DFT results

1. Sr-Ca-Au compound Sr₂Ca₂Au (C2/m, monoclinic), Y replacing Sr, 1 in 12: DFT-PBEsol (remark: doubtful: the cells may differ in a second way, such as a distortion that only some of them made, so their differences needn't come from the stated change) substitution energy 0.4 eV
2. NiSeS (P2₁3, cubic), Pd replacing Ni, 1 in 8: DFT-PBEsol substitution energy 0.2 eV
3. C14 HfFe₂, Ti replacing Hf, 1 in 12: DFT-r2SCAN (remark: doubtful: it includes the strain energy of another functional's geometry) substitution energy 0.1 eV
4. Ti-Sn compound Ti₃Sn (Pm3̄m, cubic), As replacing Ti, 1 in 24: SG4 (remark: doubtful: it includes the strain energy of another functional's geometry) substitution energy -0.9 eV